Relaxed structures from a DFT study of these cases:
- HfCl4 adsorbed on a full inhibitor layer of p-toluidine (bound by toluidine + OH* → C7H8N* + H2O; 4.2 per nm²) on amorphous HfO2 with 6.7 OH per nm²
- the reaction [C7H8N]* + HfCl4 → Cl* + [C7H8N]HfCl3 at a full inhibitor layer of p-toluidine (bound by toluidine + OH* → C7H8N* + H2O; 4.2 per nm²) on amorphous HfO2 with 6.7 OH per nm²
- the reaction O-H* + HfCl4 → O-HfCl3* + HCl at a full inhibitor layer of p-toluidine (bound by toluidine + OH* → C7H8N* + H2O; 4.2 per nm²) on amorphous HfO2 with 6.7 OH per nm²
- HfCl4 adsorbed on a full inhibitor layer of p-toluidine (bound by toluidine + OH* → C7H8N* + H2O; 4.2 per nm²), less one molecule per cell, on amorphous HfO2 with 6.7 OH per nm²
- the reaction HfCl4 → HfCl3* + Cl* at a full inhibitor layer of p-toluidine (bound by toluidine + OH* → C7H8N* + H2O; 4.2 per nm²), less one molecule per cell, on amorphous HfO2 with 6.7 OH per nm²
- the reaction O-H* + HfCl4 → O-HfCl3* + HCl at a full inhibitor layer of p-toluidine (bound by toluidine + OH* → C7H8N* + H2O; 4.2 per nm²), less one molecule per cell, on amorphous HfO2 with 6.7 OH per nm²
- the reaction [C7H8N]* + HfCl4 → Cl* + [C7H8N]HfCl3* at a full inhibitor layer of p-toluidine (bound by toluidine + OH* → C7H8N* + H2O; 4.2 per nm²), less one molecule per cell, on amorphous HfO2 with 6.7 OH per nm²

They can include metastable forms and reference structures, such as a clean host or a free molecule. Learned potentials proposed many of the starting structures, and made any amorphous part.

A slab (C35Cl3H48Hf29N5O58), relaxed in r2SCAN+rVV10 with the first 49 atoms held:
178
Lattice="11.0452 0 0 -0.3012 10.8186 0 0 0 35" pbc="T T F"
H 3.936 6.808 6
O 4.147 7.473 6.655
H 0.503 1.544 7.021
H 2.618 3.776 7.005
O 1.034 0.885 7.479
O 1.971 3.436 7.627
H 6.892 8.544 7.691
O 1.544 9.102 7.869
O 9.528 8.735 8.066
Hf 3.057 7.979 8.209
H 4.377 10.627 8.22
O 2.018 6.307 8.3
O 4.565 9.685 8.311
O 6.901 8.257 8.61
Hf -0.088 9.996 8.559
O 10.165 4.413 8.75
Hf 2.333 1.742 8.914
O 4.261 1.958 8.916
Hf 1.026 4.792 8.981
H 6.879 6.044 8.958
O 9.872 0.572 9.287
O 6.962 5.309 9.578
O 7.571 2.533 9.751
Hf 8.725 8.243 9.782
O 1.72 0.124 9.932
Hf 5.617 9.168 10.042
O 1.548 3.061 10.13
Hf 8.717 4.309 10.109
O 3.958 7.954 10.117
Hf 5.618 2.347 10.356
O 9.403 6.454 10.389
O 10.53 9.066 10.431
O 5.564 0.263 10.567
Hf 8.797 1.012 10.78
O 7.66 9.826 10.836
O 0.983 5.385 10.872
O 5.046 4.194 10.951
O 6.887 7.56 10.973
O 9.74 2.813 11.216
Hf 6.206 5.764 11.69
O 1.466 8.172 11.661
Hf 0.733 10.249 11.7
Hf -0.152 6.857 11.828
Hf 0.517 3.438 11.92
O 7.726 4.499 11.956
O 4.279 2.079 12.061
O 6.846 1.814 12.203
Hf 3.387 7.977 12.179
O 5.192 9.052 12.168
O 9.959 0.195 12.256
O 0.988 1.497 12.34
O 4.164 6.105 12.331
O 2.777 10.206 12.515
Hf 5.225 0.317 12.635
O 10.3 5.054 12.575
Hf 4.005 3.989 12.704
O 9.362 8.103 12.811
Hf 7.33 8.632 12.786
O 2.093 3.983 13.239
O 6.711 6.829 13.485
O 6.733 10.434 13.491
O 5.695 4.223 13.634
Hf 7.405 3.112 13.654
O 0.405 9.882 13.72
Hf 10.753 1.07 13.982
O 0.363 6.933 13.959
O 2.863 8.076 14.143
O 10.95 3.155 14.2
O 8.822 1.748 14.326
O 4.483 0.018 14.494
Hf 10.205 5.156 14.549
Hf 10.074 8.588 14.723
Hf 2.249 10.097 14.654
O 8.258 4.681 14.826
O 7.867 8.695 14.934
O 1.536 1.233 15.028
O 6.433 1.795 15.001
H 5.691 4.852 15.039
Hf 7.885 0.134 15.174
Hf 1.812 3.299 15.229
O 3.825 2.787 15.404
O 9.59 10.505 15.364
O 3.175 5.238 15.46
Hf 7.451 6.582 15.489
Hf 1.907 6.794 15.469
O 9.476 6.829 15.595
O 0.702 5.078 15.752
O 5.865 5.191 15.971
O 1.129 8.763 15.958
Hf 4.818 1.17 16.1
Cl 4.409 7.977 16.634
O 2.963 10.669 16.647
H 7.976 2.424 16.865
N 6.679 0.032 16.999
Hf 4.228 4.363 16.979
H 0.144 1.805 17.347
H 6.133 9.919 17.342
N 2.113 3.69 17.416
H 1.691 4.62 17.427
N 7.321 6.776 17.545
O 4.937 2.547 17.696
N 1.999 6.935 17.748
H 6.678 6.026 17.788
Hf 2.315 9.161 17.779
C 7.767 2.07 17.871
H 10.417 6.059 17.923
H 2.937 6.624 18.003
H 8.772 9.074 17.955
C 7.151 0.83 18.09
C 0.414 2.151 18.343
H 5.606 2.546 18.394
C 1.451 3.056 18.524
H 8.486 3.888 18.737
C 7.619 7.422 18.734
H 4.776 6.196 18.84
C 8.368 8.597 18.844
C 8.023 2.927 18.938
N 4.587 5.192 18.877
C -0.112 6.183 18.87
C 1.207 6.614 18.907
Cl 0.354 9.747 18.853
H 9.949 0.972 19.275
C 6.885 0.445 19.403
C 10.767 1.658 19.443
H 6.132 10.301 19.591
Cl 3.713 9.588 19.682
C 1.725 3.492 19.816
H 4.415 2.666 19.896
H 6.654 5.9 19.873
C 7.162 6.851 19.93
H 2.434 4.285 19.955
H 9.24 5.604 20.027
C 10.268 5.929 20.066
C 1.821 6.787 20.149
C 8.632 9.141 20.096
C 7.705 2.567 20.248
C 4.618 4.793 20.229
H 2.841 7.135 20.183
H 9.227 10.04 20.159
C 7.156 1.303 20.453
C 4.557 3.45 20.624
C 0.071 2.007 20.744
C 1.071 2.959 20.908
H 4.713 6.798 21.004
C 7.404 7.419 21.163
H 7.415 4.408 21.318
C 4.669 5.746 21.26
C 10.87 6.117 21.309
C 1.146 6.551 21.327
C 8.158 8.58 21.279
C 7.982 3.478 21.398
H 9.042 3.732 21.428
H 6.91 0.989 21.463
H 9.461 1.048 21.727
C 10.49 1.341 21.929
H 1.342 3.299 21.904
C 4.569 3.091 21.964
H 7.023 6.93 22.055
H -0.003 0.431 22.182
H 4.495 2.038 22.215
H 7.711 3.008 22.345
H 1.658 6.703 22.272
H 9.082 5.858 22.486
C 4.684 5.378 22.594
C 10.163 5.843 22.604
C 8.468 9.164 22.625
H 10.503 1.988 22.808
H 9.543 9.297 22.763
H 8.005 10.145 22.767
C 4.641 4.038 22.981
H 10.444 4.863 23.003
H 4.724 6.155 23.352
H 10.436 6.587 23.355
H 8.105 8.511 23.42
C 4.683 3.641 24.427
H 4.384 2.601 24.56
H 5.691 3.751 24.839
H 4.021 4.265 25.032

A slab (C35Cl4H49Hf29N5O58), relaxed in r2SCAN+rVV10 with the first 49 atoms held:
180
Lattice="11.0452 0 0 -0.3012 10.8186 0 0 0 35" pbc="T T F"
H 3.936 6.808 6
O 4.147 7.473 6.655
H 0.503 1.544 7.021
H 2.618 3.776 7.005
O 1.034 0.885 7.479
O 1.971 3.436 7.627
H 6.892 8.544 7.691
O 1.544 9.102 7.869
O 9.528 8.735 8.066
Hf 3.057 7.979 8.209
H 4.377 10.627 8.22
O 2.018 6.307 8.3
O 4.565 9.685 8.311
O 6.901 8.257 8.61
Hf -0.088 9.996 8.559
O 10.165 4.413 8.75
Hf 2.333 1.742 8.914
O 4.261 1.958 8.916
Hf 1.026 4.792 8.981
H 6.879 6.044 8.958
O 9.872 0.572 9.287
O 6.962 5.309 9.578
O 7.571 2.533 9.751
Hf 8.725 8.243 9.782
O 1.72 0.124 9.932
Hf 5.617 9.168 10.042
O 1.548 3.061 10.13
Hf 8.717 4.309 10.109
O 3.958 7.954 10.117
Hf 5.618 2.347 10.356
O 9.403 6.454 10.389
O 10.53 9.066 10.431
O 5.564 0.263 10.567
Hf 8.797 1.012 10.78
O 7.66 9.826 10.836
O 0.983 5.385 10.872
O 5.046 4.194 10.951
O 6.887 7.56 10.973
O 9.74 2.813 11.216
Hf 6.206 5.764 11.69
O 1.466 8.172 11.661
Hf 0.733 10.249 11.7
Hf -0.152 6.857 11.828
Hf 0.517 3.438 11.92
O 7.726 4.499 11.956
O 4.279 2.079 12.061
O 6.846 1.814 12.203
Hf 3.387 7.977 12.179
O 5.192 9.052 12.168
O 9.955 0.159 12.246
O 0.961 1.483 12.267
O 4.151 6.104 12.332
O 10.325 5.041 12.644
O 2.83 10.179 12.562
Hf 5.163 0.296 12.658
Hf 4 3.995 12.661
O 9.413 8.069 12.797
Hf 7.374 8.673 12.764
O 2.115 3.869 13.242
O 6.677 6.892 13.459
O 6.68 10.441 13.524
Hf 7.4 3.13 13.653
O 5.625 4.167 13.695
O 0.45 9.886 13.69
Hf 10.774 1.066 13.94
O 0.442 6.789 13.997
O 8.837 1.766 14.207
O -0.046 3.141 14.212
O 3.064 8.099 14.239
O 4.444 0.313 14.56
O 8.195 4.83 14.606
Hf 10.191 5.083 14.664
Hf 10.189 8.582 14.75
Hf 2.266 10.185 14.72
O 1.683 1.212 14.797
O 7.929 8.727 14.862
H 5.603 5.086 15
Hf 7.925 0.167 15.149
O 6.56 1.873 15.198
Hf 1.849 3.304 15.216
O 9.634 10.539 15.308
O 3.041 5.147 15.412
Hf 7.484 6.706 15.409
Hf 2.015 6.943 15.432
O 9.502 6.813 15.613
O 0.942 8.686 15.827
O 3.726 2.818 15.877
O 5.755 5.518 15.894
O 0.64 4.861 16.126
Hf 4.979 1.266 16.303
O 3.075 10.642 16.66
H 6.107 9.515 16.847
N 6.331 10.514 16.818
Cl 9.152 3.584 16.969
Hf 4.286 4.586 17.042
H 4.21 7.435 16.97
H 9.146 9.092 17.017
N 3.212 7.379 17.18
Cl 1.074 2.003 17.388
N 7.103 7.364 17.391
H 2.542 10.46 17.444
O 5.295 2.888 17.693
H 6.422 6.761 17.86
C 8.817 9 18.04
C 6.555 0.247 18.127
H 8.467 1.256 18.09
H 0.869 8.336 18.129
Hf 0.173 4.204 18.153
N 2.338 4.706 18.326
H 2.254 5.727 18.305
H 5.901 2.909 18.447
C 2.972 7.955 18.433
C 7.765 8.132 18.353
H 4.356 10.168 18.542
C 7.553 1.079 18.645
H 10.247 10.45 18.686
N 5.012 5.386 18.835
C 1.692 8.37 18.83
C 5.41 0.033 18.902
H 7.59 4.613 18.928
Cl 10.356 6.249 18.883
C 9.451 9.778 18.999
H 4.246 5.988 19.134
H 5.017 7.897 19.072
H 3.235 2.388 19.334
C 4.001 8.1 19.376
C 2.391 4.331 19.71
C 7.404 8.082 19.712
C 7.398 1.652 19.894
C 7.148 4.846 19.892
C 5.805 5.222 19.968
H 6.64 7.394 20.04
Cl 10.528 2.905 20.052
C 2.836 3.06 20.084
C 1.464 8.826 20.123
C 5.284 0.585 20.168
H 8.192 2.275 20.28
C 9.074 9.728 20.34
H 1.63 6.209 20.445
H 0.453 9.102 20.392
C 6.273 1.406 20.69
C 1.932 5.202 20.707
C 3.759 8.542 20.667
C 8.043 8.85 20.667
H 4.412 0.334 20.759
H 9.001 4.641 20.925
H 10.903 0.268 21.032
C 7.953 4.89 21.024
C 2.48 8.902 21.077
C 5.304 5.577 21.238
H 4.265 5.861 21.327
H 4.6 8.629 21.349
C 2.739 2.655 21.402
C 9.703 10.587 21.396
H 9.317 0.556 21.721
H 3.063 1.657 21.676
H 7.727 8.756 21.703
H 5.659 2.984 21.998
C 1.845 4.779 22.024
C 6.149 2.008 22.053
C 7.472 5.277 22.269
H 9.96 9.998 22.281
C 2.221 3.49 22.392
C 6.119 5.611 22.355
H 7.129 2.164 22.506
C 2.203 9.369 22.476
H 1.487 10.194 22.486
H 5.553 1.371 22.71
H 1.475 5.466 22.777
H 3.118 9.702 22.971
H 1.776 8.569 23.089
H 9.386 5.005 23.197
H 5.691 5.902 23.311
C 8.379 5.333 23.463
C 2.076 3.009 23.804
H 8.453 6.347 23.868
H 2.779 2.205 24.023
H 1.068 2.62 23.98
H 8.021 4.69 24.273
H 2.242 3.818 24.518

A slab (C35Cl4H49Hf29N5O58), relaxed in r2SCAN+rVV10 with the first 49 atoms held:
180
Lattice="11.0452 0 0 -0.3012 10.8186 0 0 0 35" pbc="T T F"
H 3.936 6.808 6
O 4.147 7.473 6.655
H 0.503 1.544 7.021
H 2.618 3.776 7.005
O 1.034 0.885 7.479
O 1.971 3.436 7.627
H 6.892 8.544 7.691
O 1.544 9.102 7.869
O 9.528 8.735 8.066
Hf 3.057 7.979 8.209
H 4.377 10.627 8.22
O 2.018 6.307 8.3
O 4.565 9.685 8.311
O 6.901 8.257 8.61
Hf -0.088 9.996 8.559
O 10.165 4.413 8.75
Hf 2.333 1.742 8.914
O 4.261 1.958 8.916
Hf 1.026 4.792 8.981
H 6.879 6.044 8.958
O 9.872 0.572 9.287
O 6.962 5.309 9.578
O 7.571 2.533 9.751
Hf 8.725 8.243 9.782
O 1.72 0.124 9.932
Hf 5.617 9.168 10.042
O 1.548 3.061 10.13
Hf 8.717 4.309 10.109
O 3.958 7.954 10.117
Hf 5.618 2.347 10.356
O 9.403 6.454 10.389
O 10.53 9.066 10.431
O 5.564 0.263 10.567
Hf 8.797 1.012 10.78
O 7.66 9.826 10.836
O 0.983 5.385 10.872
O 5.046 4.194 10.951
O 6.887 7.56 10.973
O 9.74 2.813 11.216
Hf 6.206 5.764 11.69
O 1.466 8.172 11.661
Hf 0.733 10.249 11.7
Hf -0.152 6.857 11.828
Hf 0.517 3.438 11.92
O 7.726 4.499 11.956
O 4.279 2.079 12.061
O 6.846 1.814 12.203
Hf 3.387 7.977 12.179
O 5.192 9.052 12.168
O 9.976 0.19 12.25
O 1.011 1.499 12.359
O 4.17 6.126 12.355
Hf 5.186 0.304 12.645
O 10.271 5.039 12.578
O 2.786 10.189 12.575
Hf 4.032 3.945 12.809
O 9.401 8.12 12.814
Hf 7.372 8.652 12.763
O 2.062 4.052 13.168
O 6.777 6.857 13.46
O 6.725 10.438 13.486
Hf 7.445 3.167 13.593
O 5.775 4.331 13.643
O 0.438 9.924 13.723
O 0.403 6.862 13.882
Hf 10.757 1.072 13.98
O -0.064 3.15 14.183
O 8.836 1.768 14.305
O 3.015 8.099 14.265
O 4.501 0.011 14.555
Hf 10.242 5.135 14.557
O 3.8 2.745 14.764
Hf 10.152 8.631 14.752
Hf 2.24 10.088 14.759
O 6.467 1.85 14.928
O 8.294 4.703 14.857
O 7.885 8.722 14.937
H 5.649 5.164 14.985
O 1.514 1.222 15.105
Hf 1.865 3.285 15.101
Hf 7.871 0.164 15.151
O 3.215 5.242 15.233
Hf 1.867 6.838 15.348
Hf 7.554 6.674 15.442
O 9.582 10.533 15.354
O 9.576 6.841 15.577
O 0.766 5.016 15.79
O 0.967 8.655 15.826
Hf 4.808 1.457 15.929
O 5.757 5.636 15.877
O 3.077 10.788 16.678
H 8.231 2.265 16.804
N 6.558 0.143 16.924
Hf 4.122 4.987 16.963
O 5.2 3.184 17.153
N 2.468 3.569 17.348
H 5.917 10.066 17.269
H 2.792 0.122 17.43
H 1.674 4.209 17.425
N 2.762 6.797 17.401
H 3.418 7.583 17.449
H 8.853 9.237 17.36
N 7.419 6.939 17.505
H 6.073 3.213 17.578
C 7.905 1.992 17.808
H 0.382 5.577 17.939
H 6.769 6.279 17.919
C 7.034 0.912 18.022
H 0.147 2.73 18.262
C 2.291 2.642 18.432
C 8.672 8.866 18.362
C 7.99 7.658 18.549
C 1.976 6.875 18.588
H 9.005 3.609 18.684
C 0.986 2.317 18.818
C 0.798 6.148 18.76
C 8.342 2.769 18.876
H 4.364 2.37 18.968
C 3.342 2.096 19.171
C 6.612 0.652 19.327
Cl 4.903 5.494 19.297
H 9.497 10.616 19.25
C 9.037 9.655 19.449
H 3.257 8.333 19.499
H 5.649 10.632 19.518
C 2.392 7.697 19.636
C 0.747 1.509 19.915
C 7.832 7.217 19.874
C 0.112 6.186 19.973
H 10.239 5.618 20.071
H 7.354 6.262 20.058
C 3.087 1.246 20.243
H 10.767 1.327 20.214
C 7.942 2.496 20.184
C 7.056 1.436 20.38
C 1.794 0.945 20.65
H 3.926 0.849 20.806
H 2.335 4.777 20.751
C 1.71 7.715 20.847
C 8.751 9.275 20.76
C 8.185 8.013 20.944
C 0.564 6.937 21.052
H 8.453 4.351 21.155
C 8.503 3.274 21.333
Cl 4.957 8.55 21.317
H 6.718 1.206 21.385
H 9.554 3.013 21.482
N 2.892 4.797 21.601
H 2.057 8.372 21.635
H 0.59 10.072 21.6
H 9.605 0.347 21.657
H 0.335 4.105 21.821
C 1.534 0.098 21.853
Hf 4.166 6.353 21.95
H 7.959 7.67 21.948
C 8.915 10.188 21.941
H 7.967 3.065 22.257
H 2.165 10.539 22.275
H 10.01 6.34 22.355
C -0.103 6.903 22.389
H 7.948 10.344 22.427
H 1.028 0.68 22.626
C 0.959 3.697 22.608
C 2.332 3.97 22.585
Cl 6.159 5.366 22.678
H 10.722 7.911 22.747
H 9.582 9.774 22.702
H 0.553 6.436 23.128
H 10.373 2.771 23.638
C 0.399 2.951 23.633
C 3.122 3.431 23.605
H 4.192 3.602 23.595
Cl 3.282 6.988 24.009
C 2.55 2.68 24.623
C 1.181 2.428 24.665
H 0.508 0.53 25.429
H 3.189 2.276 25.402
C 0.572 1.578 25.741
H 10.605 1.905 25.983
H 1.167 1.606 26.655

A slab (C28ClH41Hf28N4O58), relaxed in r2SCAN+rVV10 with the first 49 atoms held:
160
Lattice="11.0452 0 0 -0.3012 10.8186 0 0 0 35" pbc="T T F"
H 3.936 6.808 6
O 4.147 7.473 6.655
H 0.503 1.544 7.021
H 2.618 3.776 7.005
O 1.034 0.885 7.479
O 1.971 3.436 7.627
H 6.892 8.544 7.691
O 1.544 9.102 7.869
O 9.528 8.735 8.066
Hf 3.057 7.979 8.209
H 4.377 10.627 8.22
O 2.018 6.307 8.3
O 4.565 9.685 8.311
O 6.901 8.257 8.61
Hf -0.088 9.996 8.559
O 10.165 4.413 8.75
Hf 2.333 1.742 8.914
O 4.261 1.958 8.916
Hf 1.026 4.792 8.981
H 6.879 6.044 8.958
O 9.872 0.572 9.287
O 6.962 5.309 9.578
O 7.571 2.533 9.751
Hf 8.725 8.243 9.782
O 1.72 0.124 9.932
Hf 5.617 9.168 10.042
O 1.548 3.061 10.13
Hf 8.717 4.309 10.109
O 3.958 7.954 10.117
Hf 5.618 2.347 10.356
O 9.403 6.454 10.389
O 10.53 9.066 10.431
O 5.564 0.263 10.567
Hf 8.797 1.012 10.78
O 7.66 9.826 10.836
O 0.983 5.385 10.872
O 5.046 4.194 10.951
O 6.887 7.56 10.973
O 9.74 2.813 11.216
Hf 6.206 5.764 11.69
O 1.466 8.172 11.661
Hf 0.733 10.249 11.7
Hf -0.152 6.857 11.828
Hf 0.517 3.438 11.92
O 7.726 4.499 11.956
O 4.279 2.079 12.061
O 6.846 1.814 12.203
Hf 3.387 7.977 12.179
O 5.192 9.052 12.168
O 9.975 0.189 12.252
O 1.008 1.5 12.359
O 4.175 6.124 12.354
Hf 5.195 0.306 12.647
O 10.274 5.041 12.584
O 2.782 10.189 12.575
Hf 4.032 3.944 12.81
O 9.399 8.116 12.806
Hf 7.375 8.664 12.757
O 2.062 4.044 13.162
O 6.773 6.868 13.476
O 6.731 10.442 13.48
Hf 7.452 3.165 13.593
O 5.778 4.323 13.64
O 0.438 9.92 13.721
O 0.382 6.877 13.897
Hf 10.767 1.072 13.984
O -0.066 3.157 14.195
O 8.843 1.763 14.302
O 3.009 8.09 14.254
Hf 10.227 5.15 14.564
O 4.211 10.788 14.551
Hf 10.153 8.622 14.746
O 3.8 2.733 14.782
Hf 2.238 10.081 14.759
O 6.465 1.83 14.898
O 8.282 4.708 14.861
O 7.9 8.742 14.919
H 5.669 5.108 14.987
O 1.522 1.221 15.101
Hf 1.859 3.297 15.103
Hf 7.894 0.156 15.151
O 3.191 5.215 15.223
Hf 7.512 6.704 15.438
Hf 1.889 6.833 15.359
O 9.601 10.531 15.361
O 9.534 6.845 15.61
O 0.747 5.041 15.796
O 0.964 8.651 15.83
Hf 4.82 1.429 15.908
O 5.767 5.579 15.882
H 8.366 2.3 16.678
O 3.091 10.776 16.676
N 6.664 0.214 16.976
Hf 4.129 4.928 16.969
O 5.149 3.099 17.17
N 2.934 6.873 17.347
H 3.659 7.595 17.315
H 2.812 0.103 17.434
N 2.389 3.596 17.352
H 1.625 4.276 17.392
N 7.123 7.252 17.438
H 6.081 10.148 17.397
H 9.343 8.844 17.614
C 7.974 2.166 17.684
H 5.952 3.159 17.709
H 0.445 6.013 17.838
H 6.36 6.684 17.793
C 7.115 1.1 17.995
H 8.892 3.985 18.34
C 2.136 2.704 18.437
H 0.02 3.077 18.36
C 2.184 7.079 18.543
C 7.531 8.057 18.495
C 8.688 8.853 18.479
C 8.274 3.14 18.63
C 0.904 6.535 18.672
H 4.173 2.152 18.871
C 0.817 2.555 18.882
C 3.135 2.019 19.13
C 6.627 1.021 19.301
Cl 4.879 5.236 19.269
H 3.689 8.253 19.527
H 9.938 10.237 19.515
H 5.976 0.196 19.569
C 2.702 7.809 19.611
C 9.037 9.634 19.578
H 5.871 7.473 19.729
C 6.759 8.088 19.673
C 0.188 6.682 19.849
C 7.766 3.077 19.928
H 10.23 6.271 19.913
C 0.516 1.796 19.998
C 2.816 1.232 20.231
C 6.95 1.989 20.242
H 10.527 1.742 20.323
H 7.798 5.135 20.537
C 1.514 1.119 20.705
C 8.262 9.661 20.74
H 3.62 0.73 20.762
C 1.98 7.939 20.79
C 7.123 8.858 20.76
C 8.081 4.152 20.924
C 0.719 7.365 20.941
H 9.153 4.183 21.145
H 6.536 1.91 21.242
H 9.299 0.661 21.643
H 2.417 8.491 21.616
H 6.493 8.85 21.646
H 0.385 10.211 21.674
C 1.207 0.317 21.931
H 7.546 3.994 21.86
C 8.589 10.511 21.932
H 9.954 7.723 22.041
C -0.049 7.453 22.227
H 2.122 0.048 22.459
H 7.691 10.695 22.525
H 0.566 0.871 22.619
H 9.32 10.035 22.592
H -0.051 6.49 22.746
H 0.385 8.188 22.905

A molecule (C7Cl3H8HfN), relaxed in r2SCAN+rVV10:
20
C7Cl3H8HfN
C -0.725 -2.791 1.956
C -0.296 -1.566 1.204
C 0.838 -0.846 1.569
C 1.241 0.279 0.863
C 0.513 0.721 -0.242
N 0.902 1.857 -0.963
C -0.628 0.003 -0.617
C -1.019 -1.117 0.097
H -0.145 -2.918 2.87
H -1.781 -2.739 2.231
H -0.595 -3.692 1.352
H 1.421 -1.167 2.425
H 2.127 0.824 1.172
H 1.759 2.255 -0.588
H -1.215 0.318 -1.474
H -1.908 -1.655 -0.213
Hf 0.093 2.821 -2.516
Cl -0.047 1.329 -4.287
Cl -2.044 3.479 -1.902
Cl 1.509 4.604 -2.935

A slab (C28Cl4H42Hf29N4O59), relaxed in r2SCAN+rVV10 with the first 49 atoms held:
166
Lattice="11.0452 0 0 -0.3012 10.8186 0 0 0 32.5" pbc="T T F"
H 3.936 6.808 6
O 4.147 7.473 6.655
H 0.503 1.544 7.021
H 2.618 3.776 7.005
O 1.034 0.885 7.479
O 1.971 3.436 7.627
H 6.892 8.544 7.691
O 1.544 9.102 7.869
O 9.528 8.735 8.066
Hf 3.057 7.979 8.209
H 4.377 10.627 8.22
O 2.018 6.307 8.3
O 4.565 9.685 8.312
O 6.901 8.257 8.61
Hf -0.088 9.996 8.559
O 10.165 4.413 8.75
Hf 2.333 1.742 8.914
O 4.261 1.958 8.916
Hf 1.026 4.792 8.981
H 6.879 6.044 8.958
O 9.872 0.572 9.287
O 6.962 5.309 9.578
O 7.571 2.533 9.751
Hf 8.725 8.243 9.782
O 1.72 0.124 9.932
Hf 5.617 9.168 10.042
O 1.548 3.061 10.13
Hf 8.717 4.309 10.109
O 3.958 7.954 10.117
Hf 5.618 2.347 10.356
O 9.403 6.454 10.389
O 10.53 9.066 10.431
O 5.564 0.263 10.567
Hf 8.797 1.012 10.78
O 7.66 9.826 10.836
O 0.983 5.385 10.872
O 5.046 4.194 10.951
O 6.887 7.56 10.973
O 9.74 2.813 11.216
Hf 6.206 5.764 11.69
O 1.466 8.172 11.661
Hf 0.733 10.249 11.7
Hf -0.152 6.857 11.828
Hf 0.517 3.438 11.92
O 7.726 4.499 11.956
O 4.279 2.079 12.061
O 6.846 1.814 12.203
Hf 3.387 7.977 12.179
O 5.192 9.052 12.168
O 9.962 0.181 12.242
O 1.003 1.495 12.329
O 4.221 6.119 12.373
O 2.808 10.167 12.515
Hf 5.154 0.278 12.645
O 10.257 5.049 12.56
Hf 4.044 3.943 12.828
O 9.403 8.114 12.762
Hf 7.376 8.684 12.755
O 2.082 4.024 13.152
O 6.804 6.861 13.497
O 6.679 10.425 13.523
Hf 7.49 3.184 13.563
O 5.797 4.219 13.7
O 0.451 9.92 13.696
Hf 10.75 1.088 13.949
O 0.367 6.889 13.903
O 10.934 3.171 14.141
O 2.948 8.118 14.241
O 8.795 1.739 14.283
O 4.395 0.153 14.519
Hf 10.207 5.167 14.534
Hf 10.168 8.615 14.71
Hf 2.226 10.061 14.733
O 8.256 4.745 14.825
O 3.823 2.832 14.911
O 7.994 8.739 14.863
O 1.487 1.269 15.047
Hf 1.837 3.284 15.096
H 5.796 5.019 15.075
Hf 7.943 0.116 15.188
O 3.251 5.377 15.186
O 9.676 10.547 15.311
O 6.539 1.6 15.404
Hf 1.857 6.828 15.416
Hf 7.48 6.752 15.45
O 9.504 6.837 15.614
O 0.753 5.036 15.714
O 0.929 8.662 15.849
O 5.883 5.506 15.955
Hf 4.697 1.425 16.066
Cl 5.393 8.726 16.347
O 2.897 10.77 16.618
Hf 4.123 4.916 16.947
O 4.974 3.093 17.332
N 2.311 3.559 17.271
O 7.794 10.455 17.251
H 2.642 0.017 17.402
H 1.564 4.245 17.398
H 0.486 1.605 17.49
N 2.566 6.608 17.562
H 9.928 8.414 17.642
H 0.064 5.535 17.669
H 8.766 0.114 17.756
N 7.443 7.292 17.755
H 3.15 7.414 17.806
H 5.536 2.975 18.116
H 6.684 6.665 18.078
H 7.264 4.084 18.17
Cl 5.464 0.495 18.444
C 1.051 1.774 18.404
C 2.112 2.684 18.395
Hf 6.686 9.246 18.535
C 0.56 5.61 18.625
C 9.61 8.109 18.632
C 1.796 6.262 18.723
N 5.048 5.489 18.773
C 8.397 7.423 18.806
C 6.952 4.009 19.209
H 4.525 6.163 19.317
H 10.865 0.467 19.586
C 0.682 1.128 19.58
C 2.84 2.858 19.57
H 3.655 3.569 19.595
H 10.041 4.552 19.621
C 5.832 4.738 19.646
H 0.323 8.896 19.552
H 8.538 2.662 19.728
C -0.051 5.057 19.74
C 10.428 8.382 19.72
C 2.287 6.481 20.012
C 7.694 3.236 20.099
C 8.048 7.037 20.116
Cl 5.074 8.49 20.135
H 3.162 7.097 20.157
Cl 7.882 10.497 20.228
H 7.122 6.513 20.288
C 2.48 2.2 20.733
C 1.374 1.354 20.77
C 5.533 4.692 21.021
C 0.512 5.164 21.009
C 10.074 8.001 21.014
C 1.669 5.925 21.123
C 8.871 7.32 21.184
H 4.685 5.261 21.389
C 7.383 3.176 21.454
H 3.047 2.387 21.64
H 11.021 0.225 21.938
C 6.296 3.937 21.894
H 0.865 8.645 21.932
H 9.058 1.925 21.95
C 0.925 0.745 22.062
H 10.805 3.453 22.051
H 2.105 6.095 22.103
C 10.903 4.529 22.196
H 8.561 7.016 22.178
C -0.126 8.293 22.213
H 9.891 4.918 22.344
H 1.659 0.034 22.448
C 8.15 2.314 22.411
H 7.555 1.452 22.722
H 0.796 1.513 22.83
H -0.012 7.397 22.825
H 10.446 9.052 22.84
H 6.032 3.923 22.948
H 0.433 4.698 23.108
H 8.429 2.868 23.311
